r2SCAN predicts that a neutral O vacancy in Sc3GaO6 (R-3) (O-rich) has a ΔEf of 6.14 eV. r2SCAN gives Pd9Se8 (Fm-3m) an E_f of -0.19 eV/atom. HSE06, as a correction to r2SCAN+rVV10 predicts that the (001) surface of NaPrO2 (#141) (against: Si) (remark: 4f levels left out) has an ionization energy I from DFT-HSE06 of 4.80 eV and a HSE06 electron affinity of -0.06 eV. r2SCAN gives NiGeTe (#198) a V/N of 18.6 Å³ per atom. a learned potential (on structures that it relaxed and DFT didn't) gives Zr5ZnSb2 (#140) (ion: Zr, by: vacancy, directions: 1) an activation energy for zirconium migration by the vacancy mechanism along the most favourable path, from a machine-learned interatomic potential of 0.93 eV. r2SCAN+rVV10 predicts that Ba2LaAlO5 (#69) has a magnetic moment per atom of 0.00 Bohr magnetons per atom. r2SCAN+rVV10 gives Cd2Si2SbAs3 (#17) a magnetic moment per atom of 0.00 Bohr magnetons per atom. r2SCAN+rVV10 gives the (110) surface of Cu3VTe2Se2 (Cmm2) (against: TiO2) an ionization potential (semilocal DFT) of 4.33 eV and a depth of the conduction band minimum below the vacuum level in semilocal DFT of 3.65 eV. G0W0 with spin-orbit coupling gives Sc2O2Te (#11) a calculated band gap of 2.35 eV. r2SCAN gives Gd8AgGa7O24 (#14) a K0 of 182 GPa. r2SCAN gives the (10-110) surface of LaZr4C2N3 (#166) (remark: on (1 0 −1 10), with the saddle 0.39 eV below the gas) an activation barrier Ea for dissociative adsorption of NH3(g) calculated with the r2SCAN functional of 0.00 eV. r2SCAN gives the (001) surface of In36GaBi35O (#8) (remark: on the first side of (001), with the saddle 0.18 eV below the gas) an activation barrier Ea for dissociative adsorption of H2O(g) calculated with the r2SCAN functional of 0.00 eV. r2SCAN+rVV10, against HSE06's band edges predicts that Li on Be's site in BeI2 (Ibam) has a depth ΔE of the deepest defect level from the closer of Ec and Ev of 1.28 eV and a dopant acceptor level above the VBM of 1.28 eV. r2SCAN predicts that CoPdPt2 (R3m) has a ρ_calc of 16.12 g/cm³, a signed distance to the hull of all other phases (positive above) of 87 meV atom⁻¹, a cohesive energy per atom of 5.09 eV/atom and a D(EF) of 0.86 per eV per atom. a fit to the RPA's screening (on r2SCAN's bands) predicts that InAl3O6 (R3) has a range-separation parameter of the model dielectric function of 1.49 Å⁻¹. PBEsol gives Ti2NbAu2B4 (#164) a magnetic moment per atom of 0.00 Bohr magnetons per atom. r2SCAN gives La8PtUTa6O32 (#1) a G of 63 GPa and an elastic modulus (E) of 164 GPa. r2SCAN predicts that the (211) surface of Mg17Ga12 (#217) has a surface formation energy of 0.73 J m-2. r2SCAN gives the (104) surface of CaRh2Si2 (#139) a surface formation energy of 1.46 J m-2. r2SCAN predicts that Li2HgAl2S5 (C2) has a V/N of 20.8 Å³ per atom. r2SCAN gives MgCrVO4 (#74) a ρ_calc of 4.34 g/cm³, a signed distance to the hull of all other phases (positive above) of 3 meV atom⁻¹ and a cohesive energy per atom of 5.73 eV/atom. MS2 gives Lu6Pt7Cu (R-3) a V/N of 18.9 Å³ per atom. r2SCAN+rVV10 predicts that Ge5O(AsO4)6 (#148) has a K0 of 65 GPa. r2SCAN gives the (10-10) surface of Sc2AsS (#194) a non-dissociative NH3 adsorption energy with the r2SCAN functional of -1.06 eV. r2SCAN gives HfZr3Fe6Al2 (#160) a maximum local moment m_max of 2.34 Bohr magnetons, a magnetisation μ0M of 0.00 T, an abs(P(EF)) of 0.00 % and an energetic preference for ferromagnetism over the lowest-lying alternative ordering of -9 meV per magnetic atom. r2SCAN gives the (111) surface of NbWB (#63) a surface formation energy of 3.27 J m-2. r2SCAN+rVV10 gives MoGaAl (#63) a K0 of 164 GPa. r2SCAN predicts that TlScO2 (#166) has a G of 49 GPa and an elastic modulus (E) of 128 GPa. PBE0 gives GdY17Ga6O36 (#8) (remark: the magnetic order is undecided) a maximum local moment m_max of 6.87 Bohr magnetons and a magnetisation μ0M of 0.10 T. PBEsol predicts that CaScSb (#129) (remark: the magnetic order is undecided) has a magnetic moment per atom of 0.16 Bohr magnetons per atom. r2SCAN gives HoRh2P2 (#139) (remark: 4f moments left out; the magnetic order is undecided) a maximum local moment m_max of 0.29 Bohr magnetons, a magnetisation μ0M of 0.00 T, an abs(P(EF)) of 0.00 % and an energetic preference for ferromagnetism over the lowest-lying alternative ordering of -1 meV per magnetic atom. r2SCAN gives the (310) surface of FeSbO4 (I41md) (remark: may be polar) a surface formation energy of 1.39 J m-2.